SrAgAs (space group P63/mmc), neutral As-on-Ag antisite, 24-atom cell, from the pure elements by PET-MAD-S 1.6 (machine-learned potential) -> ΔEf 0.82 eV
IrTiSi2 (space group No. 26), V_Ir^× center, 32 atoms per supercell, pure elements as reference by GGA-PBEsol -> ΔEf 1.59 eV
TaScB4 (space group No. 47), Sc_Ta^× center, 24 atoms per supercell, pure elements as reference by GGA-PBEsol -> ΔEf -0.13 eV
Na6SbBi (space group P-6m2), neutral Na interstitial, 24-atom cell, from the pure elements by PET-OMAD-S (machine-learned potential) -> ΔEf 0.11 eV
ε-GaSe, Ga_Se^× center (site 1 of 2), 32-atom host supercell, Ga-rich regime by r2SCAN+D3(BJ) (remark: doubtful: it includes the strain energy of another functional's geometry) -> ΔEf 1.83 eV
rhombohedral AlLaO3, La_Al^× center, 40 atoms per supercell, pure elements as reference by SevenNet-0 (machine-learned potential) -> ΔEf 4.43 eV
SnPb4S2Se3 (space group No. 12), O_i^× center, 30 atoms per supercell, pure elements as reference by r²SCAN -> ΔEf -0.42 eV
ordered Ga0.8Al0.2As (space group No. 44), Ga_As^× center (next to 4 Ga), 30 atoms per supercell, pure elements as reference by vdW-DF-cx (remark: doubtful: it includes the strain energy of another functional's geometry) -> ΔEf 1.97 eV
PtBaP (space group No. 198), Pt_P^× center, 24 atoms per supercell, pure elements as reference by PET-OMat-S (machine-learned potential) -> ΔEf 1.30 eV
Al4NiPt3 (space group No. 146), V_Ni^× center, in-plane biaxial strain of -0.5%, (0001) orientation (pseudocubic {111}), 32-atom simulation cell, elemental phases as reference by MACE-MPA-0 (machine-learned potential) -> ΔEf 1.12 eV
Sn5SiGe6 (space group No. 156), V_Sn^× center (site 1 of 5), 36 atoms per supercell, pure elements as reference by RPBE (remark: doubtful: it includes the strain energy of another functional's geometry) -> ΔEf 0.98 eV
B1 HfC, V_Hf^× center, 32-atom host supercell, C-rich regime by r²SCAN (remark: doubtful: it includes the strain energy of another functional's geometry) -> ΔEf 7.22 eV
Hf2Ge (space group No. 140), Hf_Ge^× center, 24-atom supercell at -2% equibiaxial strain parallel to (001), Ge-rich growth conditions by GGA-PBE -> ΔEf 4.75 eV
SrPbTi2O6 (space group Amm2), neutral O interstitial, 30-atom cell, from the pure elements by optB86b-vdW (remark: doubtful: it includes the strain energy of another functional's geometry) -> ΔEf 1.41 eV
CdBe4S3Se2 (space group Cm), neutral Be vacancy (site 2 of 4), 30-atom cell, from the pure elements by r²SCAN -> ΔEf 4.12 eV
RuZr2C (space group No. 194), Ru_i^× center, 32 atoms per supercell, pure elements as reference by r²SCAN (remark: doubtful: the cell's symmetry or starting geometry may have kept it from a lower structure) -> ΔEf 0.98 eV
PdPtCo2Si4 (space group No. 6), Si_Pd^× center, 32 atoms per supercell, pure elements as reference by GGA-PBEsol -> ΔEf 2.14 eV
sinoite (Si2N2O), V_N^× center, 30 atoms per supercell, pure elements as reference by MACE-MPA-0 (machine-learned potential) -> ΔEf 4.78 eV
NiPtHf2Ge2 (space group No. 115), V_Ni^× center, 24 atoms per supercell, pure elements as reference by PET-OMat-S (machine-learned potential) -> ΔEf 1.87 eV
Ni5Pt2IrSi8 (space group No. 6), V_Pt^× center (next to 1 Ir, 2 Ni, 1 Pt and 6 Si), 32 atoms per supercell, pure elements as reference by r²SCAN -> ΔEf 2.34 eV
Zn3SeTe2 (space group P3m1), neutral Zn vacancy (site 4 of 6), 36-atom cell, from the pure elements by r²SCAN -> ΔEf 2.38 eV
Ti3CN2 (space group No. 164), V_C^× center, 48 atoms per supercell, pure elements as reference by GGA-PBEsol -> ΔEf 1.03 eV
NbTaO5 (space group No. 26), Ta_Nb^× center, 28 atoms per supercell, pure elements as reference by MS2 (remark: doubtful: it includes the strain energy of another functional's geometry) -> ΔEf -0.30 eV
Hf2ThO6 (space group No. 162), Hf_i^× center, 27 atoms per supercell, pure elements as reference by r2SCAN+D3(BJ)-ATM -> ΔEf 3.97 eV
ReNbB4 (space group No. 187), V_Nb^× center, 48 atoms per supercell, pure elements as reference by DFT-LDA -> ΔEf 4.97 eV
In2Ca (space group No. 194), Ca_In^× center, 36-atom host supercell, In-rich regime by PW91 (remark: doubtful: it includes the strain energy of another functional's geometry) -> ΔEf 2.95 eV
ordered Zr0.5Ti0.5Si2 (space group No. 38), Zr_Ti^× center, 30 atoms per supercell, pure elements as reference by MACE-MPA-0 (machine-learned potential) -> ΔEf -0.17 eV
Ga2InAs3 (space group No. 8), Ga_In^× center, in-plane biaxial strain of +0.8%, (10-10) orientation (pseudocubic {211}), 24-atom simulation cell, elemental phases as reference by revPBE+D3(BJ) (remark: doubtful: it includes the strain energy of another functional's geometry) -> ΔEf -0.39 eV
B20 NiSi (space group P213), neutral Ni vacancy, 32-atom cell, Ni-rich by PET-OMat-S (machine-learned potential) -> ΔEf 1.11 eV
Bi3Te2Se (space group No. 156), V_Bi^× center (site 2 of 6), 36 atoms per supercell, pure elements as reference by PBEsol+D3 (remark: doubtful: it includes the strain energy of another functional's geometry) -> ΔEf 2.06 eV
Pt3TeSe5 (space group No. 8), V_Se^× center (site 4 of 5), 27 atoms per supercell, pure elements as reference by PBE+D3(BJ) -> ΔEf 2.43 eV
ordered In0.5Ga0.5As (space group No. 115), V_In^× center (site 1 of 2), 24 atoms per supercell, pure elements as reference by MACE-MPA-0+D3(BJ) (machine-learned potential) -> ΔEf 2.40 eV